According to r²SCAN, a neutral O vacancy (site 4 of 8) in Mg4CdZn3O8 [P1] (32-atom cell, from the pure elements) has a ΔEf of 3.5 eV.